## GaBAl3O8 (Cm, No. 8)
r²SCAN results
mean distance from the B site to its 4 nearest neighbours: 1.740 Å